a near-interface V_N in a pseudomorphic Al0.25Ga0.75N/GaN(0001) heterostructure (d = 4.2 Å from interface 1 into GaN, (0001) Ga-face of GaN abutting Al0.25Ga0.75N, NN: 4 Ga) was studied in HISS (remark: one site in one model; a metastable level in HSE06; the same calculation in HSE06 missed its lab check), where its transition level above valence band of GaN (+3/+2) equals 0.93 eV and its transition level above valence band of GaN (+2/+1) equals 0.87 eV.

Within TASK, an interstitial O atom near the interface of Al2O3 with GaN(0001) (3.1 Å into the amorphous Al2O3 from interface 1, the Ga face, (0001), of GaN against Al2O3, bonded to 2 Al + 1 O at charge 0, bonded to 3 Al at charge -2) (remark: one site in one model; the same calculation in HSE06 missed its lab check) is found to have a transition level above valence band of GaN (0/-2) of 0.29 eV.

a silicon dangling bond back-bonded to three nitrogen atoms near the interface of Si3N4 on polar GaN faces (5.1 Å into amorphous Si3N4 from interface 2 (N face, (000-1), of GaN)) was studied in TASK (remark: one site in one model; the same calculation in HSE06 missed its lab check), where its transition level above valence band of GaN (+1/0) equals 1.19 eV.

Within HSE06, an O vacancy near the interface of SiO2 on polar GaN surfaces (5.8 Å from the Ga-face GaN (0001) interface (interface 1) into the amorphous SiO2, bonded to 2 Si) (remark: one site in one model; not converged with the cell's size; this method missed its lab check) is found to have a transition level above valence band of GaN (+2/0) of 2.35 eV, a transition level below conduction band of GaN (+2/0) of 0.86 eV, a transition level above valence band of amorphous SiO2 (+2/0) of 3.41 eV and a transition level below conduction band of amorphous SiO2 (+2/0) of 4.06 eV.